Computed values

compound, symmetry, theory, result
Bi2PrRb3S6, "C2/m, No. 12", r2SCAN+rVV10, "electrons per atom (filled shells, S 3p) 4.9; band centre from the valence band top (filled shells, S 3p) -1.53 eV"
MnBi6Te10, "R-3m, No. 166", DFT-HSE06, computed band gap 0.9 eV
Al4Zn3MgBa2, "P-4m2, No. 115", DFT-r2SCAN, bulk modulus 49 GPa
SnLaGe, "Cmcm, No. 63", DFT-r2SCAN, mean Bader basin volume (La) 24.0 Å³; mean Bader basin volume (Sn) 31.6 Å³; mean Bader basin volume (Ge) 27.0 Å³
Ca4Se3Cl2, "C2/m, No. 12", r2SCAN+rVV10 shifted to the HSE06 gap, refractive index at long wavelengths 2.01; electronic permittivity 4.03; refractive index at 589 nm 2.08; birefringence at long wavelengths 0.077; birefringence at 589 nm 0.095; Abbe number 20
Mg14NbSb, Amm2, DFT-r2SCAN, mean Bader basin volume (Mg) 16.8 Å³; mean Bader basin volume (Nb) 61.6 Å³; mean Bader basin volume (Sb) 44.9 Å³
LiCe2GaS5, Cmc21, DFT-HSE06, computed least direct gap 2.29 eV
AlZnScGe2, "P3m1, No. 156", DFT-r2SCAN, states at the Fermi level per eV per atom of its element (Sc 3d) 0.39; states at the Fermi level per eV per atom of its element (Zn 3d) 0.008; states at the Fermi level per eV per atom of its element (Al 3p) 0.059; states at the Fermi level per eV per atom of its element (Ge 4s) 0.012; states at the Fermi level per eV per atom of its element (Ge 4p) 0.10